Simulation summary

CuPd₂In₃ (P4/mmm, #123) by HSEsol+SOC → computed bandgap energy 0.00 eV
strontium zirconium trioxide (R-3, #148) by r²SCAN+D3(BJ) → average ε_∞ 3.754, polarization-averaged long-wavelength refractive index 1.938, optical birefringence (extraordinary minus ordinary) -0.114
LiVOsPb (F-43m) by PET-MAD-S 1.6 (machine-learned potential) → average volume per atom 15.6 Å³/atom
CaHN (I4mm) by DFT (PBEsol) → ΔH_f -0.85 eV per atom
FeRu₃Ga₁₂ (Amm2, #38) by HISS → average volume per atom 16.7 Å³/atom
SrN₃Cl (P2₁/m, #11) by HSE06+BSE → binding energy E_b of the lowest-energy direct exciton 2.749 eV, refractive index at 589 nm including excitonic effects 1.933
CsRbLi₂Hg₂Te₄ (Cmm2, #35) by DFT (PBEsol) (remark: without LO-TO splitting) → highest phonon wavenumber at q = 0 (without LO–TO splitting) 319 cm^-1
CsBeBr₂Cl (Cmc2₁, #36) by r2SCAN meta-GGA → conduction-band effective mass 0.38 mₑ